DFT results

At the r²SCAN level, TmCuPb [P63mc] shows a NN Cu–Pb separation of 2.73 angstrom and a NN Tm–Cu separation of 2.88 angstrom.
According to r²SCAN+U, Ac3Ni2MnO9 [P-3m1] has an E_form of -2.71 eV/atom.
At the r²SCAN level, SmRh3 [P63/mmc] shows an electron occupation of the 5d subshell per samarium atom of 2.1, an occupied Sm 5d band center relative to the Fermi level of -2.49 eV, an electron occupation of the 4d subshell per rhodium atom of 8.2 and an occupied Rh 4d band center relative to the Fermi level of -2.54 eV.
According to r²SCAN, LaPtIn4 [Cmcm] has a DOS at the Fermi level of 0.31 per eV per atom.
According to GW (G₀W₀@r²SCAN), monoclinic ZrO2 [P21/c] has a calculated band-gap energy of 5.58 eV. Measurements on it find a band gap of 5.83 eV (monoclinic, direct).
According to r²SCAN, LaRu2Zn2B [P4/mmm] (remark: metallic, and in good metals electrons carry most of the heat) has a Pugh's ratio B/G of 1.86, a longitudinal wave speed cL of 5.33 km/s, a S-wave velocity VS of 2.98 km/s, a Debye-averaged speed of sound of 3.32 km/s, a Debye temperature θD of 390 K and a lower limit of lattice thermal conductivity of 0.98 W/(m·K).
At the r²SCAN+rVV10 level, La3IrSe2 [Fddd] shows an electron occupation of the 4p subshell per selenium atom of 4.5 and an occupied Se 4p band center relative to the Fermi level of -3.88 eV.
According to r²SCAN+rVV10, C6H8N10 [P21/c] has an E_form of -0.15 eV/atom.